Computed values

ordered Hf0.5Zr0.5O2 [C2/m], +1% biaxial strain in the (010) plane
functional: MACE-MPA-0 (machine-learned potential)
volume per atom: 11.3 Å³ per atom